First-principles data

According to r2SCAN meta-GGA, HP-clinoenstatite magnesium metasilicate has a lowest zone-center optical phonon frequency (negative if imaginary) of 167.8 cm^-1.